crystal, symmetry, case, functional, remark, result
"m-ZrO2 (110) slab in vacuum (P21/c, 8 cation layers)", -, 3 H2O adsorbed on each surface per 39 Å² cell, r2SCAN on r2SCAN+rVV10 geometries, not checked against measurements, energy with respect to the bulk monoclinic (P21/c) phase and isolated H2O at 0 K -93.1 meV per cation
Mo3Al, Pm-3n, "one Cl atom captured by the Mo monovacancy, Cl adjacent to 3 Al and 6 Mo, including the cost of creating the Mo vacancy, relative to gas-phase Cl2 and pure molybdenum", PBEsol on rescaled r2SCAN geometries, not checked against measurements, solution energy E_sol excluding zero-point energy 3.46 eV; energy of solution corrected for zero-point vibrations using r2SCAN frequencies 3.49 eV